Computed values

With r²SCAN, we obtain for K2N2Cl in C2/m a shortest K–neighbor distance in the first coordination shell of 2.745 angstrom and a longest center-to-vertex distance in the K coordination polyhedron of 3.127 angstrom.
With HSE, we obtain for Ga2K2As3 in P21/c, No. 14 a shortest K–neighbor distance in the first coordination shell of 3.153 angstrom and a longest center-to-vertex distance in the K coordination polyhedron of 3.683 angstrom.
With r²SCAN, we obtain for Zn3LiKO4 in Cm, No. 8 a shortest K–neighbor distance in the first coordination shell of 2.820 angstrom and a longest center-to-vertex distance in the K coordination polyhedron of 2.966 angstrom.
With r²SCAN, we obtain for SrLi2K2P2 in R-3m, No. 166 (-3% biaxial strain in (0001), no Poisson relaxation) (remark: doubtful: a control may not isolate what it is meant to, or may not be quite as described) a shortest K–neighbor distance in the first coordination shell of 3.209 angstrom and a longest center-to-vertex distance in the K coordination polyhedron of 3.225 angstrom.
Calculations on Cu2KRb3Sb2 in Pm, No. 6 with r²SCAN yield a shortest K–neighbor distance in the first coordination shell of 3.602 angstrom and a longest center-to-vertex distance in the K coordination polyhedron of 4.542 angstrom.
With GGA-PBEsol, we obtain for K3AsP2 in C2/c a shortest K–neighbor distance in the first coordination shell of 3.234 angstrom and a longest center-to-vertex distance in the K coordination polyhedron of 3.636 angstrom.